r2SCAN meta-GGA gives GaCu4Sr2Ge3 (P-4m2) a shear modulus of 42.8 GPa, a Young modulus of 109 GPa, a Poisson's ratio of 0.27, a calculated density of 6.49 g/cm³, a bulk modulus (K) of 78.9 GPa and a Ranganathan–Ostoja-Starzewski anisotropy index of 0.40.
r2SCAN meta-GGA gives AuCuZr (I4mm) a dNN(Cu–Au) of 2.77 Å and a dNN(Zr–Au) of 2.80 Å.